Computed values

TaWS3Te (P3m1), +1% uniaxial strain along [1-100] / r²SCAN+D3(BJ) / mean strain normal to the load axis: -0.186 %